Computed values

Compound & Space group & System & Method & Remark & Result \\
\hline
YbCuAs$_2$ & P4/nmm, #129 & - & BLYP & - & density of states within about 0.2 eV of the Fermi level 0.266 states/eV per atom \\
YScAgCu (110) surface & F$\bar{4}$3m, #216 & t$_{film}$ = 4.8 Å & HSE12 & - & computed band gap 0.00 eV \\
Ti2IrCo2PtAl2 & P-4m2 & Fe substituting for Co (site 2 of 2), 12.5% Fe & DFT-PBEsol & - & density of states within about 0.4 eV of the Fermi level 0.588 states/eV per atom; spin polarisation near the Fermi level 19.07 %; net spin moment of the cell 8.553 μB; largest spin moment on one atom 1.254 μB \\
MnZnF$_4$ & P2$_1$/c, #14 & - & DFT-PBEsol & not the ground state & lowest optical phonon at the zone centre (negative if imaginary) 57.09 cm⁻¹ \\
ZrTaAlC & P6$_3$mc, #186 & - & DFT-r2SCAN & - & density of states within about 0.4 eV of the Fermi level 0.312 states/eV per atom \\
Mo$_2$SSe$_2$Te & C2/m, #12 & atomically thin sheet, 2-layer-thick film & rVV10 & - & ionization energy 5.72 eV \\
Cs$_2$NiCl$_5$ & I4mm, #107 & - & DFT-r2SCAN & - & bulk modulus 12 GPa \\
MgLaAu2Zn2 & P-3m1 & (10-10) surface, 11.6 Å film & MACE-MPA-0 (machine-learned potential) & - & surface energy 1.01 J/m2 \\